Computed values

TiMoIrO9 (space group #99)
functional: PBEsol
formation enthalpy: -1.4 eV per atom